DFT results

Ta2W5 [R-3m], (0001) facet, t_film = 12.9 Å / r²SCAN+SOC / surface energy per unit area: 3.72 J/m²
K2NaCdF6 [I4/m], (100) facet, t_film = 9.0 Å / PBEsol / surface energy per unit area: 0.35 J/m²
YHfP2 [R-3m], (11-20) facet, t_film = 3.8 Å / PBEsol / surface energy per unit area: 1.51 J/m²
Co3Ni3Cu [P6_3/m], (10-10) facet, t_film = 11.3 Å / r²SCAN / surface energy per unit area: 2.44 J/m²
La3InGe [Fmmm], (110) facet, t_film = 11.6 Å / r²SCAN / surface energy per unit area: 1.06 J/m²
Ag2SiAs2 [I-42d], (110) facet, t_film = 7.2 Å / MACE-MPA-0 (machine-learned potential) / surface energy per unit area: 0.41 J/m²
ZrPd2Al5 [I4/mmm], (100) facet, t_film = 8.2 Å / BEEF-vdW (remark: doubtful: it includes the strain energy of another functional's geometry) / surface energy per unit area: 1.67 J/m²
Zr4Co [Ibam], (010) surface, 6.3 Å film / PBEsol / surface energy per unit area: 1.58 J/m²